Simulation summary

When the reaction O-H* + Hf(MeCp)2Me(OMe) → O-Hf(MeCp)2Me* + MeOH (Hf(MeCp)2Me(OMe) = methoxo(methyl)bis(methylcyclopentadienyl)hafnium) at a full inhibitor layer of bis(dimethylamino)dimethylsilane (bound by SiMe2(NMe2)2 + H* → SiC4H12N* + C2H7N; 2.1 per nm²) on a-SiO2 with an OH site density of 4.1 sites/nm² (1.45 nm² surface unit cell) is calculated with r2SCAN+rVV10 (remark: not checked against measurements; one patch of a glass that a learned potential made; the slab has a lower form), the E_TS − E(separated reactants) is 0.48 eV, the activation barrier from the adsorbed state is 1.40 eV, the E_TS(inhibited) − E_TS(uninhibited), each at its best site is 1.29 eV, the ΔE_r for forming the adsorbed products from the non-interacting reactants is 0.48 eV and the ΔE_r for non-interacting reactants going to non-interacting products is 0.78 eV. When the reaction Mo(CO)6 → Mo(CO)5* + CO at a full inhibitor layer of acetylacetone (enol) (bound by Hacac + NH2* → C5H7O2* + NH3; 3.4 per nm²) on a-Si3N4 with 4.3 NH2/nm² and 4.3 NH/nm² (1.16 nm² surface unit cell) is calculated with rev-vdW-DF2//r2SCAN+rVV10 (remark: not checked against measurements; from a constrained structure, not a true saddle; its edge-sharing tetrahedra may be unusually reactive; one patch of a glass that a learned potential made; the slab has a lower form), the E_TS − E(separated reactants) is 5.76 eV, the activation barrier from the adsorbed state is 6.19 eV and the E_TS(inhibited) − E_TS(uninhibited), each at its best site is 5.10 eV. We ran r2SCAN+rVV10 on the reaction Hf(OtBu)4 → C16H35HfO4* + H* (by C-H scission; Hf(OtBu)4 = tetrakis(tert-butoxo)hafnium) at a full inhibitor layer of (dimethylamino)trimethylsilane (bound by SiMe3(NMe2) → SiC5H14N* + ½ H2; 2.0 per nm²) on clean (110) facet of W (1.48 nm² surface unit cell) (remark: not checked against measurements) and found that its E_TS − E(separated reactants) is 0.98 eV, its activation barrier from the adsorbed state is 1.76 eV, its E_TS(inhibited) − E_TS(uninhibited), each at its best site is 3.89 eV and its ΔE_r for forming the adsorbed products from the non-interacting reactants is -0.35 eV. When the reaction [C6H5N]H* + Ti(NMe2)4 → [C6H5N]Ti(NMe2)3* + HNMe2 (Ti(NMe2)4 = tetrakis(dimethylamido)titanium) at a full inhibitor layer of aniline (bound by aniline → C6H6N* + ½ H2; 1.9 per nm²) on clean (0001) facet of Ru (1.57 nm² surface unit cell) is calculated with rev-vdW-DF2//r2SCAN+rVV10 (remark: not checked against measurements), the E_TS − E(separated reactants) is -0.21 eV, the activation barrier from the adsorbed state is 0.60 eV, the ΔE_r for forming the adsorbed products from the non-interacting reactants is -0.87 eV and the ΔE_r for non-interacting reactants going to non-interacting products is -0.53 eV. When the reaction HfCl4 → HfCl3* + Cl* at a full inhibitor layer of HCOOH (bound by HCOOH + OH* → CHO2* + H2O; 6.7 per nm²), less one molecule per cell, on amorphous HfO2 with 6.7 OH per nm² (1.19 nm² cell) is calculated with r2SCAN+rVV10 (remark: not checked against measurements; from a constrained structure, not a true saddle; one patch of a glass that a learned potential made), the E_TS − E(separated reactants) is -0.59 eV, the activation barrier from the adsorbed state is 0.74 eV and the E_TS(inhibited) − E_TS(uninhibited), each at its best site is 1.68 eV.